First-principles data

tetragonal (P42/nmc) Hf0.5Zr0.5O2 with Ba on 6.25% of the cation sites and compensating vacancies on 3.12% of the O sites, clamped to the polar phase's (111) plane at +2% biaxial strain, in its own lowest orientation, one quasi-random Hf15Zr15Ba2O62 cell by r²SCAN+rVV10 (remark: the tetragonal cell is distorted, and is tetragonal only on average) => mean bond length of Ba 2.599 Å, mean bond length of Hf 2.127 Å